formula; symmetry; case; functional; remark; result
interstitial Zn in amorphous Si₂N₂O; -; q = 0, mean over supercells; DFT-r2SCAN; a learned potential made the glass; "Bader charge of Zn (at the transition state of migration) 0.35 e; net spin moment (at the transition state of migration) 0.0 μB; distance from Zn to its nearest atom (at the transition state of migration) 2.15 Å; strain energy of the glass (at the transition state of migration) 2.95 eV"
hexagonal Ti₂AlC; #194; zinc dopant on a carbon site; DFT-r2SCAN; -; "Bader charge of Zn -1.22 e; magnetic moment of Zn 0 μB; relaxation volume 15.1 Å³; shortest Zn-Ti distance 2.36 Å"
cubic OsAl; #221; zinc diffusing by the vacancy mechanism, replacing osmium, with an osmium-site vacancy as its partner; DFT-r2SCAN; -; "Bader charge of Zn (in the lowest state) -0.35 e; magnetic moment of Zn (in the lowest state) 0 μB; relaxation volume (in the lowest state) 0.6 Å³; shortest Zn-Al distance (in the lowest state) 2.63 Å; shortest Zn-Os distance (in the lowest state) 2.90 Å"
hexagonal Pd₂Si (palladium silicide); #189; zinc interstitial; DFT-r2SCAN; -; "Bader charge of Zn 0.40 e; magnetic moment of Zn 0 μB; relaxation volume 15.7 Å³; shortest Zn-Pd distance 2.46 Å; shortest Zn-Si distance 2.61 Å"
zinc-blende ZnSe; F-43m; vacancy of Zn, charge -2, atom: Zn with 4 Se at 2.38 to 2.49 Å, 3.9 Å from the defect; DFT-r2SCAN; -; "Bader charge of Zn (ground state) 0.79 e; change in the Bader charge of Zn (from the perfect crystal) -0.01 e"
hexagonal VN (vanadium mononitride); #187; zinc dopant on a vanadium site; DFT-r2SCAN; a structure wasn't relaxed in its final electronic state; "Bader charge of Zn 1.03 e; magnetic moment of Zn 0.03 μB; relaxation volume 2.9 Å³; shortest Zn-N distance 2.14 Å; shortest Zn-V distance 2.61 Å"
bare Cu(111); -; Zn atom (bonded to 3 Cu of the surface) of the adsorbed product of the step ZnEt* → Zn* + Et* (earlier: ZnEt2 dissociates at its bond to Et), coverage 1.14 per nm²; r2SCAN on r2SCAN+rVV10 geometries; the product may have lower forms; "Bader charge of Zn (ground state) 0.14 e; Bader charge of Zn (with the core hole, counting its charge) 0.32 e; adsorbate's gain of Bader electrons with the core hole (which overstates the charge transfer) 0.81"
β-Si₃N₄(0001) termination carrying 6.0 OH + 6.0 NH per nm²; -; "Zn atom (in C2H5Zn; bonded to C, and to O of the surface) of the adsorbed product of the step O-H* + ZnEt2 → O-ZnEt* + C2H6, surface coverage 0.67 nm⁻²"; r2SCAN on r2SCAN+rVV10 geometries; "the surface is metastable, as it has a lower form; the product may have lower forms"; "Bader charge of Zn (ground state) 0.94 e; Bader charge of Zn (with the core hole, counting its charge) 1.50 e; adsorbate's gain of Bader electrons with the core hole (which overstates the charge transfer) 0.20"
hydroxylated w-ZnO(0001) with a bridging OH coverage of 5.6 nm⁻²; -; "surface Zn atom (bonded to 4 O; 1.3 Å below the adsorbate-free surface's top heavy atom; one of 2 alike) beside intact adsorbed NH3, surface coverage 0.92 nm⁻²"; r2SCAN on r2SCAN+rVV10 geometries; "the slab has an unscreened polarization field; a bond of the surface opens"; "Bader charge of Zn (ground state) 1.28 e; Bader charge of Zn (with the core hole, counting its charge) 1.84 e"
hexagonal TaN (tantalum mononitride); #187; zinc dopant on a tantalum site; DFT-r2SCAN; -; "Bader charge of Zn 0.86 e; magnetic moment of Zn 0.04 μB; relaxation volume -0.5 Å³; shortest Zn-N distance 2.31 Å; shortest Zn-Ta distance 2.85 Å"
Si(100)-(2×1), with one Cl on each dimer atom; -; "Zn atom (in CH3Zn; bonded to C, and to Cl of the surface) of reacted ZnMe2 (split into CH3ClZn (with Cl from the slab, with no bond to the surface) and CH3 (on Si)), coverage 0.85 per nm²"; r2SCAN on r2SCAN+rVV10 geometries; other products may be lower; "Bader charge of Zn (ground state) 0.89 e; Bader charge of Zn (with the core hole, counting its charge) 1.46 e; adsorbate's gain of Bader electrons with the core hole (which overstates the charge transfer) 0.28"
TiN(111), with a full layer of NH in the places of the next N; -; "Zn atom (in C2H5Zn; bonded to C, and to 3 N of the surface) of the adsorbed product of the step N-H* + ZnEt2 → N-ZnEt* + C2H6, coverage 1.08 per nm²"; r2SCAN on r2SCAN+rVV10 geometries; "an idealized termination; the product may have lower forms; the hole is probably overscreened in this small cell"; "Bader charge of Zn (with the core hole, counting its charge) 1.50 e; adsorbate's gain of Bader electrons with the core hole (which overstates the charge transfer) 0.41"
wurtzite GaN; P63mc; Sn on Ga's site next to Zn on Ga's site, charge 0, atom: Zn with 4 N at 2.00 to 2.04 Å, part of the defect; DFT-r2SCAN; -; Bader charge of Zn (ground state) 1.10 e
an extra Zn atom in hydrogenated amorphous carbon (a-C:H) with 36% H; -; charge 0, mean over cells; DFT-r2SCAN; the glass is a bond-switching model; "Bader charge of Zn (at the transition state of migration) 0.53 e; distance from Zn to its nearest atom (at the transition state of migration) 1.76 Å; strain energy of the glass (at the transition state of migration) 1.54 eV"
hydroxylated rutile SnO₂(110) (OH_t 4.7 nm⁻², OH_br 4.7 nm⁻²); -; "Zn atom (in HOZn; bonded to O, and to 2 O of the surface) of the adsorbed product of the step O-ZnEt* + H2O → O-Zn(OH)* + C2H6 (earlier: ZnEt2 binds at O-H and loses Et as C2H6), surface coverage 0.78 nm⁻²"; r2SCAN on r2SCAN+rVV10 geometries; the product may have lower forms; "Bader charge of Zn (ground state) 1.26 e; Bader charge of Zn (with the core hole, counting its charge) 1.87 e; adsorbate's gain of Bader electrons with the core hole (which overstates the charge transfer) 0.28"